crystal & system & theory & remark & lowest-energy charge state over the entire In$_{0.5}$Ga$_{0.5}$As bandgap [e] \\
\hline
V_O defect in the vicinity of the interface between Al$_{2}$O$_{3}$ and the As-terminated (001) surface of In$_{0.5}$Ga$_{0.5}$As & 1.8 Å into the amorphous Al$_{2}$O$_{3}$ from interface 1, the upper (001) face of In$_{0.5}$Ga$_{0.5}$As terminated in arsenic, against Al$_{2}$O$_{3}$ & DFT-HSE06 & one site in one model; shallow levels aren't counted & 0.00 \\